Computed values

We ran vdW-DF3-opt2 on tetragonal ZrRhAl5 (P4/mmm, #123) and found that its cell volume per atom is 17.0 A^3/atom. When monoclinic Cs2HgSe2 (C2/m, #12) ((001) in-plane biaxial strain of +2.4%, no out-of-plane cell relaxation) is calculated with WC, the electron effective mass is 0.37 mₑ. We ran LDA on LiCa2AgCl6 (R3) and found that its calculated lowest direct bandgap is 3.638 eV. We ran MACE-MPA-0 (machine-learned potential) on Ag2SiSe3 (P21/c) and found that its Hill shear modulus is 12.15 GPa, its isotropic Young's modulus in the Voigt–Reuss–Hill (VRH) scheme is 32.16 GPa, its ν_H is 0.323, its longitudinal sound speed in the polycrystalline material is 2.962 km/s, its polycrystalline transverse sound velocity is 1.515 km/s and its θ_D from the mean sound velocity is 172.5 K. When tetragonal CrPt4Ag3 (I4/mmm, #139) is calculated with MACE-MPA-0 (machine-learned potential), the Hill shear modulus is 56.81 GPa, the isotropic Young's modulus in the Voigt–Reuss–Hill (VRH) scheme is 151.2 GPa, the single-crystal elastic constant C11 is 202.8 GPa, the single-crystal elastic constant C12 is 133.1 GPa, the single-crystal elastic constant C13 is 120.1 GPa and the single-crystal elastic constant C33 is 192.7 GPa. We ran SCAN on cubic TaZn7 (Fm-3m, #225) (under uniaxial strain of +3% in the [111] direction) and found that its density of states within about 0.2 eV of the Fermi energy is 0.250 states/eV per atom. When CaBi2ZrO6 (R3) (at 8 GPa) is calculated with PBEsol, the strong optical absorption onset E_onset at 10 μm⁻¹ is 3.153 eV, the reflectivity R(λ = 589 nm) is 21.10 %, the n(589 nm) is 2.699, the imaginary part of the refractive index at 589 nm is 0.000, the n(193 nm) is 2.040 and the imaginary part of the refractive index at 193 nm is 1.979. When Y2Pt6Al (C2/m) is calculated with r²SCAN, the shortest Y–neighbor distance in the first coordination shell is 2.958 Å and the maximum distance from Y to its first-shell neighbors is 3.698 Å.